DFT results

crystal	space group	theory	unit-cell parameter a [Å]	lattice constant c [Å]	density [g/cc]	mean nearest-neighbour distance [Å]	minimum first-shell distance around O [Å]	longest O–X distance (X = first-shell neighbor) [Å]
Cd1 Mg2 O7 Zn4	R3m, no. 160	r2SCAN	3.261	56.68	5.101	1.979	1.947	2.212